Computed values

Within r2SCAN+rVV10, a small hole polaron in InBr3 [R-3] is found to have a trapping energy of 0.57 eV, an energy level above the valence band maximum of 1.89 eV and a lattice distortion energy of 1.32 eV.

Within r²SCAN, a self-localized electron in antiperovskite Na3OCl (remark: no self-trapped carrier was found) is found to have a trapping energy of 0.00 eV.

A self-localized electron in CsTmZnTe3 [Cmcm] was studied in r2SCAN+rVV10 (remark: no self-trapped carrier was found), where its trapping energy equals 0.00 eV.

Within r2SCAN+rVV10, a small hole polaron in PtO2N2 [R-3m] (remark: no self-trapped carrier was found) is found to have a trapping energy of 0.00 eV.